First-principles data

LaRh2GeBi (space group P4/nmm)
functional: r2SCAN meta-GGA
states at the Fermi level per eV per atom of its element (Bi 6p): 0.36

Ca2Zn16Al (space group R3m)
functional: r2SCAN meta-GGA
states at the Fermi level per eV per atom of its element (Ca 3d): 0.49
states at the Fermi level per eV per atom of its element (Zn 3d): 0.006
states at the Fermi level per eV per atom of its element (Al 3p): 0.35

K8Tl11 (space group R-3c)
functional: r2SCAN meta-GGA
states at the Fermi level per eV per atom of its element (Tl 6s): 0.043
states at the Fermi level per eV per atom of its element (Tl 6p): 0.39

AuPdBa$_4$ (space group P4/mmm, tetragonal)
functional: r2SCAN meta-GGA
states at the Fermi level per eV per atom of its element (Ba 5d): 0.76
states at the Fermi level per eV per atom of its element (Pd 4d): 0.053
states at the Fermi level per eV per atom of its element (Au 5d): 0.020